DFT-PBEsol run on KGaSb4 [Pnma, No. 62], temperature: 300 finished: κ_lat,c (300 K, BTE, PBEsol) = 0.45 W m-1 K-1